Calculated properties

TaWIr3Co3 (Amm2), at 10 GPa
functional: DFT (PBEsol)
DOS near E_F (about ±0.2 eV): 0.661 states/eV per atom
largest on-site spin moment: 0.000 Bohr magnetons